DFT results

Crystal; Symmetry; Case; Theory; Remark; Result; measured
Fe₂Rh₅Ni; No. 139; -; PBEsol; -; "density of states within about 0.4 eV of the Fermi level 1.228 states/eV per atom; largest spin moment on one atom 2.725 μB"; -
NbAgCu₄; No. 216; -; LDA; -; volume 12.7 Å³/atom; -
NaGaSbH; No. 186; -; DSH; -; theoretical band gap 1.77 eV; -
In2Al4As5Bi; P3m1; -0.75% biaxial strain in the (0001) plane; HSE06; -; theoretical band gap 0.48 eV; -
Ir₅Ge; No. 12; -; RPA@r²SCAN; doubtful: it includes the strain energy of another functional's geometry; formation energy 0.05 eV/atom; -
CaMgCo2Si2; P-3m1; -; PET-OMat-S (machine-learned potential); -; bulk modulus 84 GPa; -
AgCu₃; No. 12; +2.4% biaxial strain in the (001) plane; r²SCAN; -; "longest distance from Ag to its first shell of neighbours 2.737 Å; strain normal to the (001) plane -3.635 %"; -
MgLaPt; No. 12; at 2 GPa; HSE06; -; density of states within about 0.2 eV of the Fermi level 0.465 states/eV per atom; -
RbK2Cu3P2; R-3m; +2.25% uniaxial strain along [11-20]; HSE06; doubtful; hole mass (harmonic mean over directions) 0.871 m_e; -
Nb₂NiAl₃; No. 194; +1.2% biaxial strain in the (10-10) plane; HSE06; -; theoretical band gap 0.00 eV; -
BaAl₄; No. 139; -1.5% biaxial strain in the (001) plane; PET-OMAD-S (machine-learned potential); without LO-TO splitting; highest zone-center phonon 324 cm-1; -
MgGeO₃ (magnesium metagermanate); No. 99; on the lattice of MgTiO3; r²SCAN+D3(BJ); -; "mean distance to the nearest neighbour 1.882 Å; mean distance from the Ge site to its 5 nearest neighbours 1.899 Å"; -
In₂SnC; No. 194; -; HISS; -; theoretical band gap 0.00 eV; -
YIr2Zn3; P6/mmm; -; PET-OMAD-S (machine-learned potential); -; "shear modulus (Hill average) 56.65 GPa; Young's modulus (Hill average) 150.5 GPa; elastic constant C11 197.0 GPa; elastic constant C12 102.8 GPa; elastic constant C13 114.3 GPa; elastic constant C33 281.4 GPa"; -
Hf₂ZrTiN₄; No. 12; +3% biaxial strain in the (100) plane, other dimensions held; PBEsol; -; "density of states within about 0.2 eV of the Fermi level 0.388 states/eV per atom; energy relative to the unstrained cell 36.49 meV/atom; mean in-plane stress, positive in tension 16.88 GPa"; -
Hf₃ZrPd₄Ge₄; No. 6; -1% biaxial strain in the (001) plane; PBEsol; -; volume 16.3 Å³/atom; -
Co₆PdNi; No. 25; -; SCAN; doubtful: it includes the strain energy of another functional's geometry; formation energy 0.01 eV/atom; -
MgPbP₂; No. 122; +0.8% uniaxial strain along [001]; HSE06; -; "onset of strong absorption (10 per μm) 2.031 eV; reflectance at 589 nm 36.80 %; refractive index at 589 nm 3.981; extinction coefficient at 589 nm 0.621; refractive index at 193 nm 1.787; extinction coefficient at 193 nm 2.431"; -
Zn2HgN6F6; C2/m; -; vdW-DF-C09; -; volume 14.2 Å³/atom; -
cubic perovskite lanthanum ferrite; -; -; PBEsol; -; magnetic moment 0.54 μB/atom; LaFeO3 (orthorhombic perovskite, Pnma): saturation moment per atom 0.0088 μB (single crystal, in a saturating field, weak ferromagnetic moment of canted antiferromagnet, bulk)
CrB-type NbB; Cmcm; +2.25% biaxial strain in the (001) plane; PET-MAD-S 1.6 (machine-learned potential); -; "energy relative to the unstrained cell 19.50 meV/atom; mean in-plane stress, positive in tension 11.77 GPa"; -
InCr₄NiSe₈; No. 216; +1.5% uniaxial strain along [001]; BEEF-vdW; doubtful; magnetic moment 0.78 μB/atom; -
Zr8Rh2FeNi; P4212; -1.5% biaxial strain in the (001) plane; PBEsol; -; "density of states within about 0.4 eV of the Fermi level 1.157 states/eV per atom; energy relative to the unstrained cell 5.856 meV/atom; mean in-plane stress, positive in tension -3.687 GPa"; -
Ca₂Au₃As₄; No. 99; -; mBEEF; -; volume 21.2 Å³/atom; -